First-principles data

NaHg$_2$GaTe$_4$ [I-42m], on the lattice of AgHg2GaTe4; mBJ; calculated band gap 1.09 eV
Sr$_3$MgO [Pm-3m]; r2SCAN; bulk modulus 34 GPa
CsRhSe$_2$ [R3m]; r2SCAN (remark: without LO-TO splitting); highest zone-center phonon 228 cm⁻¹
triiron silicide [Fm-3m], -3.6% uniaxial strain along [110]; r2SCAN; lowest optical phonon at the zone centre (negative if imaginary) 236.3 cm⁻¹
InAl4As2Sb3 [Cm]; HSE06; lowest optical phonon at the zone centre (negative if imaginary) 46.68 cm⁻¹
Pb$_6$CdSTe$_6$ [R3m], +1.5% biaxial strain in the (0001) plane; r2SCAN; energy relative to the unstrained cell 2.955 meV/atom; mean in-plane stress, positive in tension 0.956 GPa
KI2 [P-1]; PBEsol; mean electronic relative permittivity 4.565; long-wavelength refractive index (mean over directions) 2.137
ordered La$_2$GaSi$_{1.5}$Ge$_{1.5}$ [C2]; PET-OMAD-S (machine-learned potential) (remark: without LO-TO splitting); highest zone-center phonon 414 cm⁻¹
ordered Sn$_{0.125}$Ge$_{0.875}$ [I-42m]; LDA; density of states within about 0.4 eV of the Fermi level 0.435 states/eV per atom; highest zone-centre vibration of the computed cell 202.8 cm⁻¹
RbZn$_2$BO$_3$Cl$_2$ [R32]; PBEsol; calculated smallest direct gap 4.213 eV
Pt$_2$CoAl$_3$ [P4/mmm], +1.5% uniaxial strain along [110]; r2SCAN; lowest optical phonon at the zone centre (negative if imaginary) 50.30 cm⁻¹
L21 MnFe2Ga [Fm-3m]; rSCAN (remark: not the ground state; doubtful: it includes the strain energy of another functional's geometry); formation energy 0.03 eV per atom
hexagonal molybdenum phosphide, -1% biaxial strain in the (11-20) plane; PET-OMat-S (machine-learned potential); energy relative to the unstrained cell 4.086 meV/atom; mean in-plane stress, positive in tension -4.667 GPa
PbTiF$_6$ [Fm-3m], +1.5% uniaxial strain along [001]; HSE06; calculated smallest direct gap 5.500 eV
SrBa$_2$Br$_5$Cl [Cm]; r2SCAN (remark: doubtful); hole mass (harmonic mean over directions) 0.981 m_e
KLiS [P4/nmm]; WC; electron effective mass 0.34 electron masses
NbRuSi [P-6m2], +1% biaxial strain in the (10-10) plane; BLYP; calculated band gap 0.00 eV; vs measured: unstrained NbRuSi (TiFeSi type, oI36, Ima2): band gap = 0 eV (a metal, no gap)
HfSnS$_2$Te$_2$ [P-3m1]; rVV10; formation energy -0.62 eV per atom
IrPt4 [I4/m], -2% uniaxial strain along [110]; PBEsol; volume 14.7 Å³ per atom
CsRbThPbS4 [P2/m]; r2SCAN+SOC; volume 31.3 Å³ per atom
La$_4$IrZn$_3$ [P4/mmm]; HSE06; volume 25.7 Å³ per atom
KNaCaSn [F-43m]; PET-MAD-S 1.6 (machine-learned potential); bulk modulus 23 GPa
Cu$_2$HgGeSTe$_2$Se [Cm]; r2SCAN; density of states within about 0.2 eV of the Fermi level 0.065 states/eV per atom
zinc-blende beryllium sulphide; AM05; static dielectric constant 7.3